| formula | system | theory | remark | transition-state Bader charge of the reacting Ti atom [e] | transition-state Bader charge of the reacting N atom [e] |
|---|---|---|---|---|---|
| pristine Ir(111) surface | reaction Ti(NMe2)4 → Ti(NMe2)3* + NMe2* (dissociative adsorption), 1.02 nm² supercell | r²SCAN+rVV10 | crowded by its periodic images; the saddle may be that of another motion | 1.93 | -0.98 |